DFT results

Calculations on the reaction MoCl4* → MoCl3* + Cl* on Mo(111) with harmonic transition-state theory on RPBE//rev-vdW-DF2 (remark: it probably has a faster way to split; the saddle is mainly another motion than the bond's breaking; further bonds break past the saddle) yield a log10 of the forward rate constant in s⁻¹ (200 °C) of 11.1, a log10 of the forward rate constant in s⁻¹ (300 °C) of 11.3, a log10 of the forward rate constant in s⁻¹ (400 °C) of 11.5, a log10 of the backward rate constant in s⁻¹ (300 °C, per site at unit coverages) of -9.1 and a log10 of the reaction probability per collision from the gas (300 °C) of 0.0. Calculations on Be on the Al site at the 180° domain boundary on the (11-20) plane in wurtzite AlN (the armchair inversion boundary, charge -1, one defect per 107 Å² of wall) with r2SCAN+rVV10 yield a shortest bond of Be (at its best place at the wall) of 1.78 Å, a Bader charge of Be (at its best place at the wall) of 1.73 e, a shortest bond of Be (in its preferred domain) of 1.82 Å and a Bader charge of Be (in its preferred domain) of 1.73 e.